Formula	Space group	Case	Functional	Remark	Result
monoclinic ZrO2	P21/c, No. 14	zirconium-site strontium, charge -1, spin 1/2, about C1 symmetry, nucleus: Zr with 7 O at 2.05 to 2.25 Å, 3.14 Å from the atom with the most spin	HSE	this charge is never the stable one	quadrupolar coupling constant of ⁹¹Zr -20.5 MHz; η_EFG 0.59; spin density integrated over the atom's Voronoi cell -0.004 electrons; integrated s spin density inside the atomic PAW sphere -0.001 electrons; d-projected spin magnetization within the atom's PAW sphere -0.003 electrons
HfZrO4 (hafnium zirconium oxide)	Pc, No. 7	oxygen-site fluorine complexed with hafnium-site aluminum, polar orthorhombic phase, Hf and Zr in alternate (001) planes, charge -1, spin 1/2, on the O site with 2 Hf and 1 Zr at a mean 2.11 Å, about C1 symmetry, nucleus: Zr with 7 O at 2.07 to 2.26 Å, 3.52 Å from the atom with the most spin	HSE	not checked against measurements	quadrupolar coupling constant of ⁹¹Zr -29.4 MHz; η_EFG 0.46